Crystal; Space group; Functional; Remark; Result
GeS(100) grown on ZrS₂(0001); -; r2SCAN+rVV10 with HSE06 band edges; -; "VBO (film relative to the substrate) 1.32 eV; CBO (film relative to the substrate) 1.33 eV"
V₃Si(111)/Co₂FeAl(111) junction; -; r2SCAN+rVV10; -; "separation work 5.91 J/m²; shortest film–substrate distance 2.18 Å; work function difference (film minus the substrate) -0.0678 eV"
tetragonal YSi₂(001)/PdCoO₂(011̄5) junction; -; r2SCAN+rVV10; -; "separation work 3.29 J/m²; shortest film–substrate distance 1.70 Å; work function difference (film minus the substrate) 0.262 eV"
R-3m RbErO2(10-14) on Fm-3m GeTe(110); -; r2SCAN+rVV10; -; "separation work 0.610 J/m²; shortest film–substrate distance 1.82 Å; interfacial dipole energy -2.61 eV"
tetragonal Na-Ni-Cd compound NaNi₄Cd₈; No. 139; r2SCAN; -; magnetic moment 0.00 μB/atom
BN on WSi2N4; -; r2SCAN+rVV10; -; "Eb 19.4 meV Å⁻²; van der Waals gap 3.31 Å; interface dipole potential step -0.0372 eV"
GaAs/SiGe (Ge fraction 0.90625), (110) orientation, at the in-plane lattice constant of GaAs; -; HSE06+SOC; -; "VBO (first layer relative to the second layer) -0.533 eV; calculated energy gap of the first layer 1.30 eV; calculated energy gap of the second layer 0.745 eV"
TiC(100)/Th₃P₄(100) junction; -; r2SCAN+rVV10; -; "shortest film–substrate distance 1.83 Å; interfacial dipole energy 1.54 eV"
PrPt₂(110) deposited on InGaP₂(112) [zincblende (110)]; -; r2SCAN+rVV10 with HSE06 band edges; "this method failed a lab check: a barrier's change between two metals on one substrate; 4f levels left out"; "Schottky barrier Φn 0.865 eV; Schottky barrier Φp 0.915 eV"
bilayer with HfS₃ on top of WSeTe; -; HSE06 with r2SCAN's spin-orbit shift; unreliable, as it has next to no gap; "calculated energy gap of the bottom layer 1.49 eV; calculated energy gap of the top layer 1.94 eV"
P21 HfZrO4(10-2) [ferroelectric hafnia (210)] on F-43m BN(110), fit 2; -; r2SCAN+rVV10 with HSE06 band edges; -; "VBO (film relative to the substrate) -0.802 eV; CBO (film relative to the substrate) -0.874 eV"
SrTiN₂(001) grown on GaAs(110); -; r2SCAN+rVV10 with HSE06 band edges; -; "VBO (film relative to the substrate) -0.750 eV; CBO (film relative to the substrate) -0.139 eV"
NiAl(110)/PdCu₃(110) junction; -; r2SCAN+rVV10; -; "separation work 3.37 J/m²; shortest film–substrate distance 2.41 Å; work function difference (film minus the substrate) 0.523 eV"
TmIn₃(111)/HfSe₂(0001) junction; -; r2SCAN+rVV10; this method failed a lab check: work of separation; separation work 0.508 J/m²
IrMo/a-ZrO₂ interface; -; r2SCAN; "a learned potential made the glass; this method failed a lab check: effective work function on HfO₂"; EWF 4.35 eV
trigonal La₂O₃(011̄1) grown on TaON(100); -; r2SCAN+rVV10 with HSE06 band edges; -; "VBO (film relative to the substrate) -0.412 eV; CBO (film relative to the substrate) 1.78 eV"